{"compound": "orthorhombic BaPbHf2O6 (barium lead hafnium oxide)", "space_group": "Amm2", "method": "DFT (PBE)", "remark": "doubtful", "nearest-neighbor distance averaged over Pb atoms [angstrom]": 2.436}